Ti4Ge(PO4)6 (R3) by r2SCAN+U → calculated direct gap E_g^dir 3.36 eV
C12H2F8N2 (P21/c) by hybrid DFT (HSE06) → calculated direct gap E_g^dir 2.87 eV, calculated band gap in the presence of spin-orbit coupling 2.81 eV
BaAgAs (P-6m2) by r2SCAN+rVV10 → calculated direct gap E_g^dir 0.37 eV
Ba2Ni(PO4)2 (P21/c) by hybrid DFT (HSE06) → calculated direct gap E_g^dir 5.60 eV
C13H9ClN2O2S (P-1) by hybrid DFT (HSE06) → calculated direct gap E_g^dir 3.42 eV, calculated band gap in the presence of spin-orbit coupling 3.27 eV
BaEuH2Br2 (P4mm) by hybrid DFT (HSE06) → calculated direct gap E_g^dir 2.88 eV
KGaOS (Pmc21) by hybrid DFT (HSE06) → calculated direct gap E_g^dir 3.95 eV, calculated band gap in the presence of spin-orbit coupling 3.73 eV
RbK2AuO2 (Pnnm) by DFT (r2SCAN) → calculated direct gap E_g^dir 2.33 eV, calculated band gap in the presence of spin-orbit coupling 2.16 eV
FeGa2Se4 (I-4) by hybrid DFT (HSE06) → calculated direct gap E_g^dir 2.68 eV
RbNaTeBr6 (P312) by hybrid DFT (HSE06) → calculated direct gap E_g^dir 3.27 eV, calculated band gap in the presence of spin-orbit coupling 2.89 eV, calculated E_g^dir (with SOC) 2.91 eV
Tl2AcScTe4 (P2/m) by r2SCAN+rVV10 → calculated direct gap E_g^dir 0.71 eV, calculated band gap in the presence of spin-orbit coupling 0.41 eV
Ce3PuO8 (R-3m) by r2SCAN+U → calculated direct gap E_g^dir 1.57 eV, calculated band gap in the presence of spin-orbit coupling 1.28 eV
Ba3YIr2O9 (P-3m1) by hybrid DFT (HSE06) → calculated direct gap E_g^dir 0.58 eV
Ce3MgAlS7 (P63) by hybrid DFT (HSE06) → calculated direct gap E_g^dir 3.44 eV
Li2U2ZrS6 (C2/m) by hybrid DFT (HSE06) → calculated direct gap E_g^dir 0.31 eV
Ba2SiS4 (P21/m) by hybrid DFT (HSE06) → calculated direct gap E_g^dir 4.15 eV, calculated band gap in the presence of spin-orbit coupling 4.11 eV
TlPb8O4Br9 (P4/n) by hybrid DFT (HSE06) → calculated direct gap E_g^dir 3.72 eV, calculated band gap in the presence of spin-orbit coupling 3.26 eV, calculated E_g^dir (with SOC) 3.26 eV
β-Ni2As2O7 (C2/m) by GW (G0W0 from r2SCAN) → calculated direct gap E_g^dir 4.44 eV, calculated band gap in the presence of spin-orbit coupling 4.38 eV, quasi-particle pole strength at the valence band top 0.70, Z_CBM 0.81
NaTlBeF4 (P21/m) by hybrid DFT (HSE06) → calculated direct gap E_g^dir 6.07 eV, calculated band gap in the presence of spin-orbit coupling 5.66 eV, calculated E_g^dir (with SOC) 5.81 eV
BaPdTe (I41md) by hybrid DFT (HSE06) → calculated direct gap E_g^dir 1.07 eV, calculated band gap in the presence of spin-orbit coupling 1.06 eV, calculated E_g^dir (with SOC) 1.06 eV
Zr3TiF15 (C2/c) by hybrid DFT (HSE06) → calculated direct gap E_g^dir 3.11 eV
CuPt-ordered InGaSb2 (R3m) by hybrid DFT (HSE06) → calculated direct gap E_g^dir 0.16 eV, calculated band gap in the presence of spin-orbit coupling 0.00 eV; vs experiment: Ga0.5In0.5Sb (alloy, F-43m): band gap = 0.43 eV
C14H10N4 (P21/c) by hybrid DFT (HSE06) → calculated direct gap E_g^dir 5.17 eV, calculated band gap in the presence of spin-orbit coupling 5.12 eV
spinel Ge3N4 by hybrid DFT (HSE06) → calculated direct gap E_g^dir 3.49 eV, calculated band gap in the presence of spin-orbit coupling 3.42 eV